a 6-atom W cluster on monolayer WS2, lowest form found, unreacted with the surface; rev-vdW-DF2 (remark: the same calculation in r2SCAN+rVV10 missed its lab check; the intact adatom is only metastable); energy released per atom when isolated adatoms aggregate into the cluster (positive if exothermic) 4.00 eV
Mn ad-cluster of 5 atoms on Ti(0001), lowest-energy isomer identified, without surface reaction; r²SCAN+rVV10 (remark: this method missed its lab check; a larger cell may hold a lower, longer shape; the slab's magnetism may be an artefact); energy released per atom when isolated adatoms aggregate into the cluster (positive if exothermic) 0.11 eV; E$_b$/n relative to isolated gas-phase atoms (positive = bound) 3.19 eV
2-atom Sb cluster on the bare GaAs(110) surface, lowest-energy isomer identified, without surface reaction; r²SCAN+rVV10 (remark: this method missed its lab check); energy released per atom when isolated adatoms aggregate into the cluster (positive if exothermic) 0.43 eV; energy required to detach a single atom from the cluster onto the bare surface as an isolated adatom 0.86 eV; E$_b$/n relative to isolated gas-phase atoms (positive = bound) 2.33 eV
Mg 4-mer on monolayer hexagonal BN, lowest-energy isomer identified, without surface reaction; r²SCAN+rVV10 (remark: this method missed its lab check; a larger cell may hold a lower, longer shape); energy released per atom when isolated adatoms aggregate into the cluster (positive if exothermic) 0.40 eV; energy required to detach a single atom from the cluster onto the bare surface as an isolated adatom 0.96 eV; E/atom above the bulk metal 1.28 eV; E$_b$/n relative to isolated gas-phase atoms (positive = bound) 0.54 eV; energy required to break up into separate 2- and 2-atom clusters on the surface 1.31 eV
Nb_6 on OH-covered monoclinic HfO$_2$(-111) (terminal OH: 2.3 nm⁻², bridging OH: 2.3 nm⁻²), lowest-energy isomer identified, without surface reaction; r²SCAN+rVV10 (remark: this method missed its lab check; rests on an intact structure that is metastable against reacting with the surface; the program warned about an electronic state); energy released per atom when isolated adatoms aggregate into the cluster (positive if exothermic) 1.87 eV; energy required to detach a single atom from the cluster onto the bare surface as an isolated adatom 2.21 eV; E/atom above the bulk metal 2.10 eV; E$_b$/n relative to isolated gas-phase atoms (positive = bound) 4.66 eV; energy required to break up into separate 4- and 2-atom clusters on the surface 2.74 eV; energy required to break up into separate 3- and 3-atom clusters on the surface 3.63 eV
Sn ad-cluster of 4 atoms on Pt(111), lowest-energy isomer identified, without surface reaction; RPBE (remark: the same calculation in r2SCAN+rVV10 missed its lab check); energy released per atom when isolated adatoms aggregate into the cluster (positive if exothermic) -0.26 eV; energy required to detach a single atom from the cluster onto the bare surface as an isolated adatom -0.46 eV; E$_b$/n relative to isolated gas-phase atoms (positive = bound) 4.25 eV; energy required to break up into separate 2- and 2-atom clusters on the surface -0.57 eV
Rh5 on θ-TaN(0001) terminated by a full NH layer in place of the next N, lowest-energy isomer identified, without surface reaction; r²SCAN+rVV10 (remark: this method missed its lab check; the intact adatom is only metastable; rests on an intact structure that is metastable against reacting with the surface; the program warned about an electronic state; the slab's magnetism may be an artefact; an idealized termination); energy released per atom when isolated adatoms aggregate into the cluster (positive if exothermic) 1.41 eV
a 2-atom Au cluster on Mo(110), with half a layer of O in threefold hollows (2×1), lowest form found, unreacted with the surface; RPBE (remark: the same calculation in r2SCAN+rVV10 missed its lab check); energy released per atom when isolated adatoms aggregate into the cluster (positive if exothermic) 0.05 eV; energy required to detach a single atom from the cluster onto the bare surface as an isolated adatom 0.10 eV; E/atom above the bulk metal 0.18 eV; E$_b$/n relative to isolated gas-phase atoms (positive = bound) 2.27 eV
Sb3 adsorbed on single-layer 1T-HfS$_2$, lowest-energy isomer identified, without surface reaction; rev-vdW-DF2 (remark: the same calculation in r2SCAN+rVV10 missed its lab check); energy released per atom when isolated adatoms aggregate into the cluster (positive if exothermic) 1.53 eV; energy required to detach a single atom from the cluster onto the bare surface as an isolated adatom 2.46 eV; E$_b$/n relative to isolated gas-phase atoms (positive = bound) 2.32 eV
a 3-atom Re cluster on Ag(111), lowest form found, unreacted with the surface; RPBE (remark: the same calculation in r2SCAN+rVV10 missed its lab check); energy released per atom when isolated adatoms aggregate into the cluster (positive if exothermic) 2.19 eV; energy required to detach a single atom from the cluster onto the bare surface as an isolated adatom 3.59 eV; E/atom above the bulk metal 3.42 eV; E$_b$/n relative to isolated gas-phase atoms (positive = bound) 3.63 eV
Mn_4/β-Si$_3$N$_4$(0001) (bare surface), lowest-energy isomer identified, without surface reaction; PBEsol (remark: the same calculation in r2SCAN+rVV10 missed its lab check; its magnetic state differs between methods; the surface is metastable, as it has a lower form; the flat form isn't level); energy released per atom when isolated adatoms aggregate into the cluster (positive if exothermic) -0.48 eV; E$_b$/n relative to isolated gas-phase atoms (positive = bound) 4.31 eV; energy required to break up into separate 2- and 2-atom clusters on the surface -0.22 eV
Al_3 cluster on monolayer MoTe$_2$, lowest-energy isomer identified, without surface reaction; PBEsol (remark: the same calculation in r2SCAN+rVV10 missed its lab check); energy released per atom when isolated adatoms aggregate into the cluster (positive if exothermic) 0.43 eV; energy required to detach a single atom from the cluster onto the bare surface as an isolated adatom 0.78 eV; E/atom above the bulk metal 1.81 eV; E$_b$/n relative to isolated gas-phase atoms (positive = bound) 2.00 eV
Sn_6 supported on CH$_3$-passivated Si(111), every top-layer Si atom capped by a single CH$_3$, lowest-energy isomer identified, without surface reaction; r²SCAN+rVV10 (remark: this method missed its lab check); energy released per atom when isolated adatoms aggregate into the cluster (positive if exothermic) 2.34 eV; E$_b$/n relative to isolated gas-phase atoms (positive = bound) 2.76 eV; energy required to break up into separate 4- and 2-atom clusters on the surface 4.02 eV; energy required to break up into separate 3- and 3-atom clusters on the surface 4.54 eV
In_5/SiO$_2$(101) (α-cristobalite, 2.4 OSiMe3 nm⁻², 2.4 OH nm⁻²), lowest-energy isomer identified, without surface reaction; r²SCAN+rVV10 (remark: this method missed its lab check; an atom lies within the surface; may include a change of the surface itself; includes the cost of raising sunken adatoms to the surface; rests on an intact structure that is metastable against reacting with the surface); energy released per atom when isolated adatoms aggregate into the cluster (positive if exothermic) 0.91 eV; energy required to detach a single atom from the cluster onto the bare surface as an isolated adatom 1.43 eV
Fe_5 adsorbed on pristine rutile TiO$_2$(110), lowest-energy isomer identified, without surface reaction; r²SCAN+rVV10 (remark: this method missed its lab check; depends on the slab's thickness); energy released per atom when isolated adatoms aggregate into the cluster (positive if exothermic) 0.59 eV; energy required to detach a single atom from the cluster onto the bare surface as an isolated adatom 0.98 eV; E/atom above the bulk metal 1.47 eV; E$_b$/n relative to isolated gas-phase atoms (positive = bound) 3.42 eV; energy required to break up into separate 3- and 2-atom clusters on the surface 1.18 eV
3-atom antimony cluster adsorbed on the hydrogen-passivated 4H-SiC(0001) surface (one H per outermost Si), lowest-energy isomer identified, without surface reaction; rev-vdW-DF2 (remark: the same calculation in r2SCAN+rVV10 missed its lab check; rests on an intact structure that is metastable against reacting with the surface); energy released per atom when isolated adatoms aggregate into the cluster (positive if exothermic) 1.86 eV; energy required to detach a single atom from the cluster onto the bare surface as an isolated adatom 2.35 eV
a 4-atom Sb cluster on Ru(0001), with a full layer of H in fcc hollows, lowest form found, unreacted with the surface; r²SCAN+rVV10 (remark: this method missed its lab check; includes the adatoms' reaction with the surface's H); energy released per atom when isolated adatoms aggregate into the cluster (positive if exothermic) -0.14 eV; energy required to detach a single atom from the cluster onto the bare surface as an isolated adatom -0.33 eV
3-atom Nb cluster on the bare RuO$_2$(110) surface, most stable structure found, including reactions with the surface; RPBE (remark: the same calculation in r2SCAN+rVV10 missed its lab check; it reacts with the surface, and a lower structure may well be missing; the slab's magnetism may be an artefact); energy released per atom when isolated adatoms aggregate into the cluster (positive if exothermic) 0.04 eV; E/atom above the bulk metal -2.70 eV; E$_b$/n relative to isolated gas-phase atoms (positive = bound) 9.08 eV
a 2-atom Zn cluster on bare Ge(100), with buckled dimers (p(2×2)), lowest form found, unreacted with the surface; r²SCAN+rVV10 (remark: this method missed its lab check; may include a change of the surface itself); energy released per atom when isolated adatoms aggregate into the cluster (positive if exothermic) 0.12 eV; energy required to detach a single atom from the cluster onto the bare surface as an isolated adatom 0.25 eV; E/atom above the bulk metal 0.31 eV; E$_b$/n relative to isolated gas-phase atoms (positive = bound) 1.38 eV
a 5-atom Rh cluster on monolayer 1T-PtSe2, lowest form found, unreacted with the surface; rev-vdW-DF2 (remark: the same calculation in r2SCAN+rVV10 missed its lab check; rests on an intact structure that is metastable against reacting with the surface); energy released per atom when isolated adatoms aggregate into the cluster (positive if exothermic) 0.67 eV
3-atom Ta cluster on the bare RuAl(110) surface, lowest-energy isomer identified, without surface reaction; PBEsol (remark: the same calculation in r2SCAN+rVV10 missed its lab check); energy released per atom when isolated adatoms aggregate into the cluster (positive if exothermic) -0.15 eV; energy required to detach a single atom from the cluster onto the bare surface as an isolated adatom 0.11 eV; E/atom above the bulk metal 0.83 eV; E$_b$/n relative to isolated gas-phase atoms (positive = bound) 8.10 eV
Bi ad-cluster of 6 atoms on Al(111), lowest-energy isomer identified, without surface reaction; PBEsol (remark: the same calculation in r2SCAN+rVV10 missed its lab check); energy released per atom when isolated adatoms aggregate into the cluster (positive if exothermic) -0.09 eV; energy required to detach a single atom from the cluster onto the bare surface as an isolated adatom -0.15 eV; E$_b$/n relative to isolated gas-phase atoms (positive = bound) 3.14 eV; energy required to break up into separate 4- and 2-atom clusters on the surface -0.02 eV; energy required to break up into separate 3- and 3-atom clusters on the surface -0.01 eV
6-atom Rh cluster on bare hexagonal La$_2$O$_3$(0001), lowest-energy isomer identified, without surface reaction; HSE06+D3(BJ)//r²SCAN+rVV10 (remark: the same calculation in r2SCAN+rVV10 missed its lab check); energy released per atom when isolated adatoms aggregate into the cluster (positive if exothermic) 1.23 eV; E$_b$/n relative to isolated gas-phase atoms (positive = bound) 3.36 eV; energy required to break up into separate 4- and 2-atom clusters on the surface 2.85 eV
3-atom Re cluster on the bare AlN(10-10) surface, lowest-energy isomer identified, without surface reaction; rev-vdW-DF2 (remark: the same calculation in r2SCAN+rVV10 missed its lab check); energy released per atom when isolated adatoms aggregate into the cluster (positive if exothermic) 2.06 eV; energy required to detach a single atom from the cluster onto the bare surface as an isolated adatom 2.62 eV; E/atom above the bulk metal 3.13 eV; E$_b$/n relative to isolated gas-phase atoms (positive = bound) 4.96 eV
cluster of 6 Co atoms on pristine, unpassivated wurtzite ZnO(10-10), lowest-energy isomer identified, without surface reaction; r²SCAN+rVV10 (remark: this method missed its lab check; a larger cell may hold a lower, longer shape; rests on an intact structure that is metastable against reacting with the surface; the flat form isn't level); energy released per atom when isolated adatoms aggregate into the cluster (positive if exothermic) 0.88 eV; energy required to detach a single atom from the cluster onto the bare surface as an isolated adatom 1.32 eV; E$_b$/n relative to isolated gas-phase atoms (positive = bound) 3.36 eV; energy required to break up into separate 4- and 2-atom clusters on the surface 1.64 eV; energy required to break up into separate 3- and 3-atom clusters on the surface 1.74 eV
a 5-atom Nb cluster on bare tetragonal W2N(001), of the β-Mo2N type, lowest form found, unreacted with the surface; RPBE (remark: the same calculation in r2SCAN+rVV10 missed its lab check; rests on an intact structure that is metastable against reacting with the surface; the surface is metastable, as it has a lower form); energy released per atom when isolated adatoms aggregate into the cluster (positive if exothermic) 0.70 eV; energy required to detach a single atom from the cluster onto the bare surface as an isolated adatom 0.63 eV; E/atom above the bulk metal 0.64 eV; E$_b$/n relative to isolated gas-phase atoms (positive = bound) 5.74 eV; energy required to break up into separate 3- and 2-atom clusters on the surface 1.70 eV
a 6-atom Zn cluster on Rh(111), lowest form found, unreacted with the surface; r²SCAN+rVV10 (remark: this method missed its lab check; a larger cell may hold a lower, longer shape; the program warned about an electronic state; the slab's magnetism may be an artefact); energy released per atom when isolated adatoms aggregate into the cluster (positive if exothermic) 0.20 eV; energy required to detach a single atom from the cluster onto the bare surface as an isolated adatom 0.41 eV; E/atom above the bulk metal -0.62 eV; E$_b$/n relative to isolated gas-phase atoms (positive = bound) 2.30 eV; energy required to break up into separate 4- and 2-atom clusters on the surface 0.65 eV; energy required to break up into separate 3- and 3-atom clusters on the surface 0.55 eV
cluster of 3 Sb atoms on the clean W termination of WC(0001), lowest-energy isomer identified, without surface reaction; RPBE (remark: the same calculation in r2SCAN+rVV10 missed its lab check); energy released per atom when isolated adatoms aggregate into the cluster (positive if exothermic) 0.06 eV; energy required to detach a single atom from the cluster onto the bare surface as an isolated adatom 0.22 eV; E$_b$/n relative to isolated gas-phase atoms (positive = bound) 3.91 eV
Sb ad-cluster of 4 atoms on Ir(111), lowest-energy isomer identified, without surface reaction; PBEsol (remark: the same calculation in r2SCAN+rVV10 missed its lab check); energy released per atom when isolated adatoms aggregate into the cluster (positive if exothermic) -0.12 eV; energy required to detach a single atom from the cluster onto the bare surface as an isolated adatom -0.25 eV; E$_b$/n relative to isolated gas-phase atoms (positive = bound) 4.85 eV; energy required to break up into separate 2- and 2-atom clusters on the surface -0.35 eV
Au3 adsorbed on single-layer 1T-SnS$_2$, lowest-energy isomer identified, without surface reaction; PBEsol (remark: the same calculation in r2SCAN+rVV10 missed its lab check; a much lower form may have been missed; rests on an intact structure that is metastable against reacting with the surface; the flat form may be barely stable, or a saddle); energy released per atom when isolated adatoms aggregate into the cluster (positive if exothermic) 0.61 eV; energy required to detach a single atom from the cluster onto the bare surface as an isolated adatom 1.34 eV
graphene with an adsorbed Mo_4 cluster, lowest-energy isomer identified, without surface reaction; PBEsol (remark: the same calculation in r2SCAN+rVV10 missed its lab check); energy released per atom when isolated adatoms aggregate into the cluster (positive if exothermic) 2.94 eV
4-atom Cu cluster on the bare IrO$_2$(110) surface, lowest-energy isomer identified, without surface reaction; r²SCAN+rVV10 (remark: this method missed its lab check; may include a change of the surface itself; the thin slab distorts); energy released per atom when isolated adatoms aggregate into the cluster (positive if exothermic) 0.54 eV; energy required to detach a single atom from the cluster onto the bare surface as an isolated adatom 1.01 eV